Calculated properties

crystal	space group	system	theory	remark	conduction band minimum below the vacuum level [eV]	experimental value
CrOCl	Pmmn, no. 59	freestanding sheet, 3-layer slab	r2SCAN meta-GGA	-	4.94	-
3C-SiC(110) surface	F$\bar{4}$3m, no. 216	hydrogen-terminated film, 7.7 Å thick	HSE06@PBE	-	2.67	-
Ga2TeSe	P-3m1	sheet, 3 layers	PBE+D4	doubtful	3.98	-
BCT-ZnO(100) surface	-	5.6-Å-thick slab	DFT (PBE)	-	3.77	ZnO (P63mc): electron affinity = 4.3 eV (quoted as conduction band energy)
CaV2O6	C2/m	(010) surface, 7.3 Å film	HSEsol	-	4.01	-
ZnSnO$_3$(001) surface	C2/m, no. 12	22.9-Å-thick slab	PBE0+D3(BJ)	-	5.46	-
beta-Mg$_2$Si(110) surface	-	11.2-Å-thick slab	SCAN	-	3.55	-
HgP4	P21/c	(010) surface, 13.0 Å film	DFT-LDA	-	4.67	-
MgCd$_2$Te$_3$(11$\bar{2}$0) surface	P3m1, no. 156	4.7-Å-thick slab	DFT-LDA	-	3.48	-
HgGeSe$_2$(100) surface	Pmn2$_1$, no. 31	3.9-Å-thick slab	HSE06 hybrid DFT	-	5.19	-
SnSiO$_4$(100) surface	Pmn2$_1$, no. 31	9.0-Å-thick slab	RPBE	-	5.79	-
SrZnNF	P4/nmm	(100) surface, 3.7 Å film	AM05	-	1.82	-
Ca$_3$In$_2$As$_4$(001) surface	Pnnm, no. 58	8.7-Å-thick slab	HSE06@PBE	-	3.43	-
Sr2ZrSnO6	P4/mbm	(100) surface, 8.7 Å film	rev-vdW-DF2	-	4.15	-
Ge2SSe	P21/m	sheet, 2 layers	rev-vdW-DF2	-	3.75	-
SbGaSe$_2$Te	C2/m, no. 12	freestanding sheet, 2-layer slab	r2SCAN+D3(BJ)	-	4.70	-
Al$_3$PAs$_2$(11$\bar{2}$0) surface	P3m1, no. 156	4.0-Å-thick slab	HSEsol	-	3.53	-
chalcopyrite CuGaSe2	I-42d	(110) surface, 6.0 Å film	HSEsol	-	4.54	CuGaSe2 (I-42d): electron affinity = 4 eV
TiWGe$_2$Si$_2$(110) surface	F222, no. 22	4.1-Å-thick slab	DFT (PBEsol)	-	4.33	-
Cd2SeTe	P3m1	(11-20) surface, 8.9 Å film	DFT (PBE)	-	3.72	-
CdGeO3	R-3c	(11-20) surface, 10.6 Å film	r2SCAN meta-GGA	doubtful: the cells may differ in a second way, such as a distortion that only some of them made, so their differences needn't come from the stated change	4.82	-
CdZn$_4$S$_4$Te(010) surface	R3m, no. 160	8.0-Å-thick slab	DFT (PBEsol)	-	3.75	-
wurtzite MgO	P63mc	(11-20) surface, 6.6 Å film	vdW-DF-C09	-	2.32	MgO (rocksalt, Fm-3m): electron affinity = 0.85 eV (300 K)
Bi2Sb4Te9	Cm	sheet, 1 layer	DFT-LDA	-	4.39	-